Simulation summary

| Formula | Symmetry | Functional | Volume per atom [Å^3/atom] |
|---|---|---|---|
| cubic Ga3Y | Pm-3m, no. 221 | PET-OMAD-S (machine-learned potential) | 18.6 |
| tetragonal Bi2Sr4O | I4/mmm, no. 139 | MACE-MPA-0 (machine-learned potential) | 32.0 |
| B2 CdCa | Pm-3m, no. 221 | PBEsol | 26.8 |
| TaWSiC3 | Cm | BEEF-vdW | 12.5 |